formula	method	mean linear CTE at 300 K [ppm/K]	linear thermal expansivity α averaged over the range 300–1000 K [ppm/K]	mean linear CTE at 300 K (full QHA) [ppm/K]	Gruneisen constant at 300 K	thermal pressure coefficient γ<sub>V</sub> at 300 K [MPa/K]	volumetric expansion from zero-point vibrations relative to the static lattice [% of volume]
orthorhombic barium metagermanate	r²SCAN	13.4	14.3	14.4	1.14	2.2	0.62
rhombohedral BiAlO<sub>3</sub>	r²SCAN	7.6	8.8	8.0	1.01	2.9	0.62